Calculated properties

crystal, space group, system, theory, remark, result
disodium hexatitanate, #12, -, r2SCAN, -, heat capacity per unit mass at constant volume and 298 K 0.730 kJ/(kg K)
dicesium sodium yttrium hexachloride, #225, holes, HSE06 + spin-orbit coupling, -, Seebeck coefficient at 600 K and a carrier concentration of 1e+18 cm⁻³ 790 μV/K; Seebeck coefficient at 600 K and a carrier concentration of 1e+19 cm⁻³ 592 μV/K; Seebeck coefficient at 600 K and a carrier concentration of 1e+20 cm⁻³ 394 μV/K; Seebeck coefficient at 600 K and a carrier concentration of 1e+21 cm⁻³ 196 μV/K
CH3NH3AsO2·H2O, #4, -, r²SCAN+rVV10 and r²SCAN, -, second-order elastic constant C46 -2.4 GPa
gallium orthotantalate, #33, -, r2SCAN, -, heat capacity per unit mass at constant volume and 298 K 0.352 kJ/(kg K)
BiSc3S6, #11, -, r2SCAN, -, F_vib(50 K) 38 meV per atom; F_vib(100 K) 35 meV per atom; F_vib(200 K) 19 meV per atom; F_vib(298 K) -7 meV per atom; F_vib(600 K) -127 meV per atom; F_vib(1000 K) -346 meV per atom
CuIn3Sb2Te2, #115, -, r²SCAN+rVV10, -, density of states at the Fermi energy including spin-orbit interaction 0.007 per eV per atom
diantimony trisulfide, #14, holes, r²SCAN + spin-orbit coupling, -, Seebeck coefficient at 900 K and a carrier concentration of 1e+18 cm⁻³ 741 μV/K; Seebeck coefficient at 900 K and a carrier concentration of 1e+19 cm⁻³ 543 μV/K; Seebeck coefficient at 900 K and a carrier concentration of 1e+20 cm⁻³ 346 μV/K; Seebeck coefficient at 900 K and a carrier concentration of 1e+21 cm⁻³ 157 μV/K
CaLaNS, #160, holes, HSE06 + spin-orbit coupling, -, Seebeck coefficient at 900 K and a carrier concentration of 1e+18 cm⁻³ 870 μV/K; Seebeck coefficient at 900 K and a carrier concentration of 1e+19 cm⁻³ 672 μV/K; Seebeck coefficient at 900 K and a carrier concentration of 1e+20 cm⁻³ 474 μV/K; Seebeck coefficient at 900 K and a carrier concentration of 1e+21 cm⁻³ 278 μV/K
pyrochlore indium pyrosilicate, -, CB electrons, HSE06 + spin-orbit coupling, -, Seebeck coefficient at 900 K and a carrier concentration of 1e+18 cm⁻³ -489 μV/K; Seebeck coefficient at 900 K and a carrier concentration of 1e+19 cm⁻³ -294 μV/K; Seebeck coefficient at 900 K and a carrier concentration of 1e+20 cm⁻³ -122 μV/K
Nb3Ir, Pm-3n, -, PBEsol + spin-orbit coupling, -, unscreened plasma energy ħω_pl 3.8 eV; root-mean-square Fermi velocity 0.33 ×10⁶ m/s; logarithmic moment ωln of the Eliashberg function 18 meV; λ-weighted rms phonon frequency √⟨ω²⟩ 20 meV; λ⟨ω²⟩ 310 meV²; phonon energy at 50% of the integrated e-ph coupling strength λ 18 meV
Sr4GeS5, #79, -, r²SCAN+rVV10, -, minimum Ge–S interatomic distance 2.36 angstrom; minimum Sr–S interatomic distance 2.96 angstrom
SrNi2Fe(PO4)3, #74, 600 K, r²SCAN+U, -, phonon frequency at 50% of cumulative κ_lat (grain size 100 nm) 75 cm^-1; phonon frequency at 90% of cumulative κ_lat (grain size 100 nm) 330 cm^-1
Ca2ZnAsP, #36, -, HSE06, -, ε∞ 8.36; real part of the refractive index 2.89; Δn 0.052; sub-bandgap reflectance 0.236; electronic polarisability 19.3 Å³ per formula unit
ZrO2, Pca21, electrons, HSE06 + spin-orbit coupling, -, Seebeck coefficient at 900 K and a carrier concentration of 1e+18 cm⁻³ -852 μV/K; Seebeck coefficient at 900 K and a carrier concentration of 1e+19 cm⁻³ -654 μV/K; Seebeck coefficient at 900 K and a carrier concentration of 1e+20 cm⁻³ -456 μV/K; Seebeck coefficient at 900 K and a carrier concentration of 1e+21 cm⁻³ -258 μV/K
CaBiO3, #14, holes, r²SCAN + spin-orbit coupling, "The undoped crystal's own electrons and holes change the coefficient by 10 μV/K or more up to 10¹⁹ per cm³ at 900 K, and the second set's often at heavier doping and lower temperature too. Those values hang on the gap, and on giving electrons and holes the same relaxation time. r2SCAN usually makes a gap too narrow. HSE06 gives these bands a gap of 1.44 eV", Seebeck coefficient at 300 K and a carrier concentration of 1e+18 cm⁻³ 636 μV/K; Seebeck coefficient at 300 K and a carrier concentration of 1e+19 cm⁻³ 438 μV/K; Seebeck coefficient at 300 K and a carrier concentration of 1e+20 cm⁻³ 240 μV/K; Seebeck coefficient at 300 K and a carrier concentration of 1e+21 cm⁻³ 62 μV/K
CdSb2O6, #162, 300 K, r2SCAN, -, Λ_median of heat-carrying phonons 38 nm; median group speed of heat-conducting phonon modes 2.7 km s⁻¹; median lifetime of heat-carrying phonons 15 ps